Pd$_{4}$Se [Fdd2] by r2SCAN -> plasma frequency 2.62 eV, rms Fermi velocity 2.99 ×10⁵ m/s, resistivity times mean free path 24.0 ×10⁻¹⁶ Ω m², lowest plasma frequency 1.94 eV, highest plasma frequency 3.03 eV, resistivity times mean free path along best axis 19.6 ×10⁻¹⁶ Ω m²
CaAgSn$_{2}$S$_{4}$ [P2/m] by r2SCAN -> permittivity at 633 nm (ε1) 8.9, permittivity at 633 nm (ε2) 7.1
Er$_{2}$SiO$_{4}$Se [Pbcm] by r2SCAN -> volume 13.6 Å³/atom
La$_{2}$Ir$_{3}$AuSn$_{4}$ [P-4m2] by r2SCAN -> energy of formation -0.65 eV/atom